Computed values

Formula, Space group, System, Theory, Remark, Computed band-gap energy [eV]
Ti3Zn2O, "P4132, no. 213", "(001) face, slab thickness = 10.1 Å", WC, -, 0.0
RhCo2Pt, "I-4m2, no. 119", -, HISS, -, 0.0
Bi2SSe2, "Pnma, no. 62", "(001) face, slab thickness = 5.8 Å", HISS, -, 1.4
Sc2Zr3Ni2, C2/m, "(110) surface, 9.3 Å film", HISS, -, 0.0
caesium hexafluoroplatinate(IV) (Cs2PtF6), "Fm-3m, no. 225", "(110) face, slab thickness = 9.5 Å", r2SCAN meta-GGA, -, 2.9
Hg2AlIn7Sb8Te2, "Pm, no. 6", -, sX-LDA, doubtful: the gap is so narrow that the bands may be crossed or inverted, 0.0
Pd5Cu4, "I4/mmm, no. 139", -, HSE03, -, 0.0
Ru3CuAl6, "Amm2, no. 38", "(010) face, slab thickness = 8.7 Å", DFT-LDA, -, 0.0